1. LuSi (lutetium monosilicide) [Cmcm], native Si interstitial: RPBE (remark: not checked against measurements) E_f,eff (300 °C, stoichiometric composition) 3.17 eV
2. atomic Rh adsorbed on the Si-terminated surface of (110)-oriented B20 RhSi, unreconstructed surface, lowest-energy termination: DFT-r2SCAN (remark: not checked against measurements; uses lower magnetic states in which it wasn't relaxed) effective formation energy for the stoichiometric composition of the bulk at 300 °C, relative to that bulk 1.16 eV
3. atomic Zr adsorbed on the Si-terminated surface of (021)-oriented C49 ZrSi2, bulk-terminated surface: DFT-PBEsol (remark: not checked against measurements; a lower form of the defect may exist; another, rearranged cut of this plane is lower; this ideal face wouldn't be stable in equilibrium) effective formation energy for the stoichiometric composition of the bulk at 300 °C, relative to that bulk 1.87 eV
4. AuAl2 (purple plague) [Fm-3m], V_Au–V_Al complex: RPBE (remark: the same calculation in r2SCAN missed its lab check on diffusion in compounds) E_f,eff (300 °C, stoichiometric composition) 2.91 eV
5. Al1 Re2 [I4/mmm], Re vacancy: DFT-r2SCAN (remark: this method missed its lab check on diffusion in compounds) E_f,eff (300 °C, stoichiometric composition) 2.65 eV
6. Al3 Hf1 [I4/mmm], Al vacancy, Strukturbericht D0_22: RPBE (remark: the same calculation in r2SCAN missed its lab check on diffusion in compounds) E_f,eff (300 °C, stoichiometric composition) 1.94 eV
7. Si adatom on the Si-terminated (010) surface of CrB-type ZrSi, unreconstructed surface, lowest-energy termination: DFT-r2SCAN (remark: not checked against measurements) effective formation energy for the stoichiometric composition of the bulk at 300 °C, relative to that bulk 0.57 eV
8. the Al vacancy on Al/Zr-terminated L12 Al3Zr(111), ideal cut: RPBE (remark: not checked against measurements) effective formation energy for the stoichiometric composition of the bulk at 300 °C, relative to that bulk 1.63 eV
9. the Al vacancy on Al-terminated D022 Al3Ti(001), ideal cut, lowest-energy termination: DFT-PBEsol (remark: not checked against measurements) effective formation energy for the stoichiometric composition of the bulk at 300 °C, relative to that bulk 0.72 eV
10. single Nb adatom on D022-Al3Nb(001) with Al termination, unreconstructed surface, lowest-energy termination: DFT-PBEsol (remark: not checked against measurements; its lowest form is Nb on Al's site plus Al adatom; this ideal face wouldn't be stable in equilibrium) effective formation energy for the stoichiometric composition of the bulk at 300 °C, relative to that bulk 1.23 eV
11. aluminum vacancy on the aluminum-terminated (101) face of Ru2Al3 in the Os2Al3 structure, unreconstructed surface, lowest-energy termination: DFT-PBEsol (remark: not checked against measurements; this ideal face wouldn't be stable in equilibrium; uses lower magnetic states in which it wasn't relaxed) effective formation energy for the stoichiometric composition of the bulk at 300 °C, relative to that bulk 1.02 eV
12. surface V_Ti on TiSi(110) (FeB prototype, Si/Ti termination), bulk-terminated surface: DFT-PBEsol (remark: not checked against measurements; uses lower magnetic states in which it wasn't relaxed; another, rearranged cut of this plane is lower; this ideal face wouldn't be stable in equilibrium) effective formation energy for the stoichiometric composition of the bulk at 300 °C, relative to that bulk 0.37 eV
13. V_Al on the La-terminated C15 Al2La(100) surface, unreconstructed surface, lowest-energy termination: DFT-PBEsol (remark: not checked against measurements; its lowest form is La vacancy plus La on Al's site; this ideal face wouldn't be stable in equilibrium) effective formation energy for the stoichiometric composition of the bulk at 300 °C, relative to that bulk 0.39 eV
14. Al2 Sc1 [Fd-3m], Sc vacancy: DFT-PBEsol (remark: the same calculation in r2SCAN missed its lab check on diffusion in compounds) E_f,eff (300 °C, stoichiometric composition) 2.11 eV
15. Al1 Sc1 [Pm-3m], native Al interstitial: DFT-PBEsol (remark: not checked against measurements) E_f,eff (300 °C, stoichiometric composition) 3.22 eV
16. Si surface vacancy on C54 TiSi2(111) (Si-terminated), top atoms shifted to the lowest form found in the cut's own cell, with a the shortest axis and c the longest: DFT-r2SCAN (remark: not checked against measurements; its lowest form is 2 × Si vacancy plus Si adatom; a lower form of the defect may exist) effective formation energy for the stoichiometric composition of the bulk at 300 °C, relative to that bulk 0.42 eV